Computed values

Formula	Space group	System	Theory	Remark	Ionization energy [eV]
CsLiCu2Br4	I222	(100) surface, 9.8 Å film	HSE06	-	6.56
HgZnSe2	-	(100) film, about 11 Å thick ({10-10} on the underlying hexagonal axes)	PBEsol+D3(BJ)	-	5.41
Li-Sr-Bi compound LiSrBi	Pnma, no. 62	(1 0 0) slab, 4.0 Å film	HSE06	-	2.97
strontium gold phosphide (SrAuP)	P-6m2, no. 187	(11-20) slab, 8.6 Å film	v2-sregTM	-	3.56
Cd3SSe2	Cc, no. 9	(0 1 0) slab, 6.4 Å film	HSE06	-	6.19
NaFeGe2O6 pyroxene	-	(0 0 1) slab, 10.5 Å film	r2SCAN+rVV10	not the ground state	6.56
cesium sodium tantalum sulfide (CsNa2TaS4)	I-42m, no. 121	(1 0 0) slab, 3.6 Å film	HSE06	-	6.15
Ga2BP3	P3m1, no. 156	(11-20) slab, 7.3 Å film	HISS	-	6.10
GaAl4AsSb4	R3m	(11-20) surface, 8.6 Å film	r2SCAN	-	5.14
yttrium scandium aluminum nitride (YScAl2N4)	R3m, no. 160	(11-20) slab, 4.7 Å film	vdW-DF3-opt1	-	3.99
half-Heusler LuPtSb	-	(1 1 0) slab, 11.4 Å film	HSE06	-	3.82
Cd2SnGeP4	I-4, no. 82	(1 0 0) slab, 11.6 Å film	HSE06	-	5.29
Zn5STe4	Imm2	(100) surface, 6.3 Å film	PBEsol	-	5.36
W2SeTe3	Cm, no. 8	ultrathin sheet, 2 layers	MVS	doubtful	4.61
magnesium zinc sulfide (Mg2Zn3S5)	I-4m2, no. 119	(1 0 0) slab, 7.7 Å film	r2SCAN+D3(BJ)	-	6.48
CrPS3Te	C2/m, no. 12	ultrathin sheet, 2 layers	HISS	-	6.72
lanthanum titanium oxide (LaTiO3)	C2/m, no. 12	(0 0 1) slab, 11.7 Å film	HISS+SOC	-	2.73
potassium thallium bromide (K2TlBr3)	Immm, no. 71	(0 1 0) slab, 6.5 Å film	HSE06	-	6.28
aluminum selenide (Al2Se3)	-	(110) slab, about 7 Å thick, with S for the outermost Se	PBEsol	-	6.45
CdZnS2	-	(110) film, about 10 Å thick ({21-30} on the underlying hexagonal axes)	HISS	-	6.92
cadmium mercury selenide (CdHg2Se3)	Cc, no. 9	(0 1 0) slab, 19.5 Å film	PBEsol	-	5.28
scandium bismuth sulfide (ScBiS3)	P2_1/m, no. 11	(1 0 0) slab, 6.1 Å film	r2SCAN	-	6.17
lithium tin sulfide (LiSnS2)	R-3m, no. 166	(10-10) slab, 4.3 Å film	LDA	doubtful: a label or description may not fit the structure that was computed	5.77
barium tungsten nitride (BaWN3)	C2/m, no. 12	(0 1 0) slab, 3.9 Å film	TASK	-	2.37
cesium gold arsenide (Cs5AuAs2)	R-3m, no. 166	(11-20) slab, 12.3 Å film	r2SCAN	-	1.79
Rb2NaMnF6	I4/mmm	(100) surface, 11.7 Å film	PBEsol	-	4.72
GeAs2	Pbam, no. 55	ultrathin sheet, 1 layer	r2SCAN+D3(BJ)-ATM	-	5.39
Cs5AgBr4	I4/mmm	(110) surface, 10.8 Å film	PBEsol	-	3.61
SrUO4	R-3m	(11-20) surface, 7.8 Å film	HSE06	-	5.57
Ge6SnSe8	-	neutral tin-on-selenium antisite defect (next to 2 Ge and 1 Sn) in a sheet, 30-atom cell	LDA	-	5.13
CsAuTeSe2	C2/c, no. 15	(0 0 1) slab, 3.6 Å film	r2SCAN	-	5.04
Na3Ba3PBi2	P-62m	(10-10) surface, 21.7 Å film	r2SCAN-L	-	2.88